Calculated properties

Compound	Symmetry	System	Method	Remark	Result
gas-phase dissociative ionization e⁻ + AlBr3(NCMe) → AlBr2(NCMe) + Br⁺ + 2 e⁻	-	NCMe: acetonitrile	ωB97M-V//ωB97X-D3(BJ)	not checked against measurements	thermochemical onset at 0 K 16.27 eV
germanium-alloyed rutile TiO2 containing 1 Ge in place of Ti per 8 formula units	-	(110) film clamped to the lattice of RuO2, space group Cm, the ideal rutile cell's axes a ≤ b, single domain at 0 K and fixed strain	DFT-PBEsol	the same calculation in r2SCAN+rVV10 missed its lab check; for one orientation of the dopants; seems to include a switch that may be irreversible; the cell is polar, so this may be a frozen ferroelectric's response; undoped rutile TiO2 comes out much too soft	large-signal ε_r (E ⊥ film plane, ±1 MV/cm) 144; out-of-plane induced polarization at 1 MV/cm (stiffer sense) 9.08 μC/cm2; out-of-plane W_st at 1 MV/cm (stiffer field polarity) 4.04 J/cm³
CrO⁺ + Cl + 2e⁻ channel in electron ionization of gaseous CrOCl	-	-	B2GP-PLYP-D3(BJ)//ωB97X-D3(BJ)	not checked against measurements; spin-contaminated	thermochemical onset at 0 K 12.66 eV
cubic Al2Pt	#225	Cl bound to the Pt vacancy, Cl next to 8 Al, including the vacancy's formation, Cl taken from HCl with release of H2, removed Pt referred to the pure element	PBEsol on rescaled r2SCAN geometries	not checked against measurements	solution energy without ZPE correction 2.84 eV; solution energy including r2SCAN zero-point energy 2.81 eV
gas-phase protolysis Ru(C2H5)Cp(CO)2 + H2O2 → Ru(OOH)Cp(CO)2 + C2H6	-	-	PW6B95-D3(BJ)//ωB97X-D3(BJ)	the same calculation in ωB97M-V missed its lab check on transition metals' reaction enthalpies	molar reaction enthalpy Δ_rH at T = 298 K -22.4 kJ mol⁻¹
non-crystalline In–Ga–Zn oxide with [In]:[Ga]:[Zn] = 2:3:1	-	nearest metal to an H on metal at an O vacancy holding one H (charge +1)	HSE06 on r2SCAN geometries	such values missed their lab check; a learned potential made the glass; some sites include a lasting rearrangement of the glass	mean absolute ⁷¹Ga quadrupolar coupling constant C_Q over 6 sites where that atom is Ga 19.8 MHz; ⁷¹Ga nuclear quadrupole coupling constant C_Q (smallest absolute value, 6 sites with Ga in that position) 14.5 MHz; highest gallium-71 quadrupolar coupling magnitude C_Q across 6 sites where the atom is gallium 28.8 MHz; standard deviation (1σ) of the magnitude of the ⁷¹Ga quadrupolar coupling constant C_Q over 6 sites where that atom is Ga 5.8 MHz
hydrogen-passivated Si(100)-2×1 surface with one hydrogen atom on each dimer atom	-	etch step (*Si)SiBr3 → *SiBr + SiBr2(g) (SiBr2 leaving; once the site has reacted with 2 HBr), 1.18 nm² cell	HSE06-D3(BJ)//r2SCAN+rVV10 with a CCSD(T) cluster correction	r2SCAN+rVV10 missed its lab check on desorption; may include the relief of strain in an etched pit	ΔE for the reaction giving separated products 1.81 eV; desorption energy of the gas-phase product 0.54 eV
La-doped layered hexagonal AlN (16.7% of cation sites, layers held flat)	-	clamped to the wurtzite phase's (0001) plane at -2% biaxial strain, one quasi-random Al40La8N48 cell	DFT (LDA)	not checked against measurements	total energy relative to the wurtzite-structure film 476.2 meV per formula unit
CaZrO3 crystallized in a perovskite lattice	-	(111) film at +2% biaxial strain, space group P21/c, pseudocubic axes a ≤ b ≤ c	PBEsol on r2SCAN+rVV10 geometries	not checked against measurements	⟨Z*_aa⟩ of O -2.77 e; avg. O Born effective charge (BEC, bb component) -2.77 e; average c-axis Born charge of oxygen -2.70 e
cubic BAs	-	substitutional S on the As site (SAs), charge +1, no free-carrier scattering	HSE06 (partly with r2SCAN force constants) + T-matrix and Boltzmann transport	the same calculation in r2SCAN missed its lab check on dopants that give free carriers	lattice heat conductivity for 1 × 10¹⁷ defects per cubic centimetre at 300 K 1610 W m⁻¹ K⁻¹; lattice thermal conductivity κ_L (300 K, 1e18 defects/cm³) 1450 W m⁻¹ K⁻¹; phonon thermal conductivity at 300 K and a defect density of 1 × 10¹⁹ cm⁻³ 826 W m⁻¹ K⁻¹; phonon thermal conductivity at 300 K and a defect density of 1 × 10²⁰ cm⁻³ 269 W m⁻¹ K⁻¹; phonon thermal conductivity at 300 K and a defect density of 1 × 10²¹ cm⁻³ 100 W m⁻¹ K⁻¹
freestanding (001)-oriented monoclinic HfO2 (P21/c) thin film with a thickness of 5 cation layers	-	bare	one-shot HSE06 on r2SCAN+rVV10 orbitals and geometries	not checked against measurements; the k-mesh can miss a band edge	depth of the bulk conduction band minimum below the mean vacuum level of the two faces 2.76 eV
aqueous [TiCl3(OH)(H2O)2]	-	distorted octahedral, singlet	B3LYP-D4/C-PCM with no outer waters	-	minimum Ti–Cl bond length 2.271 angstrom; d_max(Ti–Cl) 2.340 angstrom; Ti–OH bond length 1.772 angstrom; shortest titanium–water bond length 2.198 angstrom; longest Ti–water bond distance 2.205 angstrom
C2H5 + O → C2H4 + OH reaction with all species adsorbed on Ir(211)	-	-	harmonic transition-state theory on RPBE//rev-vdW-DF2	-	log10 of the forward rate constant in s⁻¹ at 200 °C, per site at unit coverages -1.7; log10 of the forward rate constant in s⁻¹ at 300 °C, per site at unit coverages 0.8; log10 of the forward rate constant in s⁻¹ at 400 °C, per site at unit coverages 2.6; log10 of the reverse reaction rate per site in s⁻¹ at unit coverages and 300 °C -1.5
first intermediate in the aqueous cleavage of the Si-O bond of Si(OH)2-O in the ring Si(OH)2O(SiH2O) (a cluster model of strained SiO2) by water	-	3 further explicit waters, in pure water, associative path; at this point: adduct	B3LYP-D4/C-PCM	-	Si–O_LG distance (LG: leaving group) 1.725 angstrom
thermal atomic layer deposition of Mo on Mo(110) using MoO2I2, O2 and H2, pulsed in that order	-	doses: 10 Pa for 2 s then 100 Pa for 10 s then 100 Pa for 10 s, with 5 s purges	a mean-field microkinetic model on RPBE//rev-vdW-DF2 (worse than guessing on published processes)	this model missed its lab check; saturation is unsure, as dense layers rebuild the surface; no growth of Mo, with solid Mo4O11 favoured; that may be false, as this functional puts deposition too far uphill	net Mo atom uptake per ALD cycle at 100 °C 0.00 atoms/nm²; net Mo atom uptake per ALD cycle at 200 °C 0.00 atoms/nm²; net Mo atom uptake per ALD cycle at 300 °C 0.00 atoms/nm²
clean cubic TaN(100) in a distorted geometry	-	C atom (in C3H5O2; bonded to 3 H and C) of reacted EtCOOH (split into C3H5O2 (on Ta) and H (on Ta)), coverage 0.65 per nm²	r2SCAN on r2SCAN+rVV10 geometries	the thin slab distorts; the surface is metastable, as it has a lower form; other products may be lower	ground-state QTAIM charge of C 0.07 e
TiN (100), bare	-	bis(ethylcyclopentadienyl)ruthenium adsorbed on a full inhibitor layer of butylphosphonic acid (bound by BuPO3H2 → PC4H10O3* + ½ H2; 5.6 per nm²), less one molecule per cell,, 1.78 nm² cell, gas at 10 Pa	transition-state theory on optB88-vdW//r2SCAN+rVV10	not checked against measurements; with estimated vibrations	log10 of the fractional coverage of physisorbed or chemisorbed intact molecules in equilibrium with the gas at 250 °C, not counting reactions -7.5
amorphous InGaZnO4 with a low mass density of 5.24 g cm⁻³	-	Ga atom (bonded to 4 O at 1.82 to 1.88 Å) (the lower in coupling of 2 such), defect-free, quenched sample 3	LAK on r2SCAN geometries	such values missed their lab check; a learned potential made the glass	⁷¹Ga quadrupole coupling constant (C_Q) 14.3 MHz
CHC adsorbed on Co/Si-terminated CoSi(100)	-	1.17 nm² cell	rev-vdW-DF2	the surface itself rearranges	eΦ at an adsorbate coverage of 6.0 per nm² 4.35 eV; average net Bader charge on each adsorbate at 6.0 nm^-2 -1.05 e; eΦ at an adsorbate coverage of 6.8 per nm² 4.25 eV; average net Bader charge on each adsorbate at 6.8 nm^-2 -1.13 e; eΦ at an adsorbate coverage of 7.7 per nm² 4.06 eV; average net Bader charge on each adsorbate at 7.7 nm^-2 -1.18 e
amorphous In-Ga-Zn oxide (In:Ga:Zn = 2:1:1)	-	O atom (bonded to 4 In at 2.08 to 2.47 Å), defect-free, quenched sample 1	r2SCAN with semicore states	such values missed their lab check; a learned potential made the glass	¹⁷O C_Q 2.88 MHz
an isolated pair of neutral Ga and Ru atoms	-	lowest electronic state found, classical scattering by the repulsive part of the potential, Ru striking Ga at rest, by laboratory energy	scalar-relativistic r2SCAN	not checked against measurements	S_n at 245 eV 499 eV Å²; S_n at 735 eV 943 eV Å²; S_n at 2450 eV 1720 eV Å²; S_n at 7349 eV 2810 eV Å²
interstitial O in amorphous In-Ga-Zn oxide (In:Ga:Zn = 3:1:2)	-	charge 0, as a peroxide ion, with O bonded to Zn at 2.02 Å, and O bonded to Zn at 1.93 Å, Ga at 1.98 Å, In at 2.39 Å	DFT-r2SCAN	a learned potential made the glass	bond distance R_O–O 1.491 angstrom; highest harmonic vibrational frequency of the defect atoms (host fixed) 836 cm^-1; average Bader charge of those O atoms -0.72 e
clean RuAl(110) slab	-	F atom (bonded to 2 Al and Ru of the surface) of reacted WF6 (split into F4W (on Al and Ru) and 2 × F (on Al and Ru)), coverage 1.00 per nm²	RPBE ΔSCF on r2SCAN+rVV10 geometries	its lab check passed, but had no case like this; other products may be lower	F 1s binding energy (referenced to the Fermi level, calibrated to one measured line) 684.61 eV
rutile SnO2	P42/mnm	interstitial Ag	G0W0@r2SCAN + r2SCAN relaxation energies	a lower state may be missing; less sure for a partly filled d or f shell; the host's gap may be too narrow; not converged with the cell's size; not checked against measurements	(2+/+) double donor level above the valence band 1.20 eV